Within transition-state theory on optB88-vdW//r²SCAN+rVV10, the reaction MoO2Cl2 → MoO2Cl* + Cl* at a full inhibitor layer of thiophene (bound by thiophene → C4H4S*; 2.6 per nm²), less one molecule per cell, on Mo(110) (clean surface) (1.54 nm² supercell, gas pressure 10 Pa) (remark: not checked against measurements; with estimated vibrations) is found to have a lg(rf / s⁻¹) per site, reverse reaction excluded, T = 400 °C of 4.2.

The reaction Ru(tmm)(CO)3 → Ru(tmm)(CO)2* + CO* (Ru(tmm)(CO)3 = tricarbonyl(trimethylenemethane)ruthenium) at a full inhibitor layer of trimethoxy(propyl)silane (bound by Si(nPr)(OMe)3 → SiC5H13O2* + CH3O*; 1.7 per nm²) on bare TiN(100) surface (1.78 nm² supercell, gas pressure 10 Pa) was studied in transition-state theory on r²SCAN+rVV10 (remark: not checked against measurements; its electronic state is in doubt; no saddle was found; the products lie above the transition state; with estimated vibrations), where its lg(rf / s⁻¹) per site, reverse reaction excluded, T = 250 °C equals -2.5.

The reaction O-H* + IiPr → O* and (IiPr·H)* (IiPr = 1,3-diisopropylimidazol-2-ylidene) on methylated amorphous SiO2 (a model of SiOCH), with 2.8 Si-CH3 and 1.4 OH per nm² (1.45 nm² cell, gas at 10 Pa) was studied in transition-state theory on ωB97M-V//r²SCAN+rVV10 (remark: r2SCAN+rVV10 missed its lab check on sticking probabilities; no saddle was found; one patch of a glass that a learned potential made; the slab may have a lower form), where its lg(rf / s⁻¹) per site, reverse reaction excluded, T = 250 °C equals 4.3.

Within transition-state theory on optB88-vdW//r²SCAN+rVV10, the reaction PhPO3H2 → C6H6O3P* + H* (by O-H scission; PhPO3H2 = phenylphosphonic acid) on amorphous HfO2 surface bearing 6.7 OH groups per nm² (1.19 nm² supercell, gas pressure 10 Pa) (remark: r2SCAN+rVV10 missed its lab check on sticking probabilities; no saddle was found; one patch of a glass that a learned potential made) is found to have a lg(rf / s⁻¹) per site, reverse reaction excluded, T = 250 °C of 4.3.

Within transition-state theory on r²SCAN+rVV10, the reaction aniline → C6H7N(H)* (in which the surface's O-H bond parts, with what it took from the surface in brackets) on amorphous MoO3 with 4.1 × 10¹⁴ OH/cm² (model of Mo native oxide) (1.46 nm² supercell, gas pressure 10 Pa) (remark: this method missed its lab check on sticking probabilities; an electron probably moves on adsorption; no saddle was found; one patch of a glass that a learned potential made; the adsorbed molecule is an ion) is found to have a lg(rf / s⁻¹) per site, reverse reaction excluded, T = 250 °C of 4.4.

The reaction ZrCl4 → ZrCl3* + Cl* at a full inhibitor layer of butanethiol (bound by BuSH → C4H9* + S* + ½ H2; 2.7 per nm²), less one molecule per cell, on bare W(110) (1.48 nm² cell, gas at 10 Pa) was studied in transition-state theory on optB88-vdW//r²SCAN+rVV10 (remark: not checked against measurements; no saddle was found; the products lie above the transition state; with estimated vibrations), where its lg(rf / s⁻¹) per site, reverse reaction excluded, T = 250 °C equals 4.2.

The reaction [C5H4N]* + HfI4 → I* + [C5H4N]HfI3* at a full inhibitor layer of pyridine (bound by pyridine → C5H4N* + ½ H2; 4.7 per nm²), less one molecule per cell, on bare Cu(111) (1.48 nm² cell, gas at 10 Pa) was studied in transition-state theory on rev-vdW-DF2//r²SCAN+rVV10 (remark: not checked against measurements; a higher saddle may lie on the way; with estimated vibrations), where its lg(rf / s⁻¹) per site, reverse reaction excluded, T = 250 °C equals 3.9.